DFT results

At the PBEsol ΔSCF on r2SCAN+rVV10 geometries level, a surface Ti atom (bonded to 5 O, and to O of the adsorbate; 0.7 Å below the adsorbate-free surface's top heavy atom) beside intact adsorbed H2O on bare anatase TiO2(101) (coverage 0.86 per nm²) (remark: less sure for a transition metal in a compound) shows a core-level Ti 2p3/2 binding-energy shift (relative to the substrate's own line) of 0.07 eV. At the RPBE ΔSCF on r2SCAN+rVV10 geometries level, a Ti atom (bonded to 4 I, and to 4 Ir of the surface) of intact adsorbed TiI4 on bare Ir(111) slab (surface concentration Γ = 0.98 nm⁻²) (remark: not checked against measurements; partly dissociated, with a bond stretched by over 18%; at best metastable, as a reacted form is lower; less sure for a transition metal in a compound) shows a core-level Ti 2p3/2 binding-energy shift (relative to Ti bonded to 4 I in gaseous titanium tetraiodide, after adding the adsorbate-free surface's work function) of -2.95 eV. According to r2SCAN ΔSCF on r2SCAN+rVV10 geometries, a surface Ti atom (bonded to 3 N, and to 2 F of the adsorbate; 0.9 Å above the adsorbate-free surface's top heavy atom) beside reacted SF6 (split into F4S (with no bond to the surface) and 2 × F (on Ti)) on (111) surface of TiN with a full NH overlayer where the next nitrogen layer would lie (surface concentration Γ = 1.08 nm⁻²) (remark: its lab check passed, but had no case like this; an idealized termination; other products may be lower) has a core-level Ti 2p3/2 binding-energy shift (relative to the substrate's own line) of 1.48 eV, an initial-state part of the Ti 2p3/2 shift (relative to the substrate's own line) of 0.92 eV and a final-state (screening) part of the Ti 2p3/2 shift (relative to the substrate's own line) of 0.56 eV. According to r2SCAN ΔSCF on r2SCAN+rVV10 geometries, a Ti atom (bonded to 4 N, and to 2 O of the surface) of intact adsorbed Ti(NMe2)4 on bare monoclinic ZrO2(-111) (coverage 0.75 per nm²) (remark: not checked against measurements; less sure for a transition metal in a compound) has a core-level Ti 2p3/2 binding-energy shift (relative to Ti bonded to 4 N in gaseous Ti(NMe2)4) of 0.84 eV, an initial-state part of the Ti 2p3/2 shift (relative to Ti bonded to 4 N in gaseous Ti(NMe2)4) of 1.92 eV and a final-state (screening) part of the Ti 2p3/2 shift (relative to Ti bonded to 4 N in gaseous Ti(NMe2)4) of -1.08 eV. According to PBEsol ΔSCF on r2SCAN+rVV10 geometries, a surface Ti atom (bonded to 8 Si, and to Si of the adsorbate; level with the adsorbate-free surface's top heavy atom; one of 2 alike) beside reacted SiCl2 (split into Si (on Si and Ti) and 2 × Cl (on Ti)) on clean (001) face of TiSi2 in the C54 structure (surface concentration Γ = 0.64 nm⁻²) (remark: its lab check passed, but had no case like this; the thin slab distorts; the surface is metastable, as it has a lower form; other products may be lower) has a core-level Ti 2p3/2 binding-energy shift (relative to the substrate's own line) of 0.50 eV. According to HSE06 ΔSCF on r2SCAN+rVV10 geometries, a Ti atom (bonded to 4 O, and to N of the surface) of intact adsorbed Ti(OiPr)4 on pristine (0001) facet of β-phase Si3N4 (surface concentration Γ = 0.67 nm⁻²) (remark: not checked against measurements; the surface is metastable, as it has a lower form; less sure, as electrons probably drifted into a level that the hole pulls down; less sure for a transition metal in a compound) has a core-level Ti 2p3/2 binding-energy shift (relative to Ti bonded to 4 O in gaseous Ti(OiPr)4) of 0.88 eV. According to r2SCAN ΔSCF on r2SCAN+rVV10 geometries, a Ti atom (bonded to 4 Cl, and to 2 F of the surface) of intact adsorbed TiCl4 on fluorinated monoclinic HfO2(-111), with 18.3 F per nm² (coverage 0.76 per nm²) (remark: not checked against measurements; the surface is metastable, as it has a lower form; partly dissociated, with a bond stretched by over 18%; a bond of the surface opens; less sure for a transition metal in a compound) has a core-level Ti 2p3/2 binding-energy shift (relative to Ti bonded to 4 Cl in gaseous TiCl4) of -0.15 eV, an initial-state part of the Ti 2p3/2 shift (relative to Ti bonded to 4 Cl in gaseous TiCl4) of 0.79 eV and a final-state (screening) part of the Ti 2p3/2 shift (relative to Ti bonded to 4 Cl in gaseous TiCl4) of -0.94 eV.